Crystal & Space group & Case & Method & Result & measured \\
\hline
HfMo2 & Fd-3m & +1% uniaxial strain along [110] & DFT (r2SCAN) & crystal density 11.42 g/cm3; mean nearest-neighbor separation 2.814 Å; d$_{min}$(Hf–first shell) 3.115 Å; longest Hf bond length in the first coordination shell 3.283 Å; avg. transverse strain ε$_T$ -0.332 % & unstrained HfMo2 (phase not stated): density = 11.5 g/cm³ (approximate) \\
Mg$_4$As$_2$S & P3m1 & 50% unlike-species pairs, P3m1 ordering & DFT-PBEsol & crystal density 2.471 g/cm3; mean nearest-neighbor separation 2.463 Å & - \\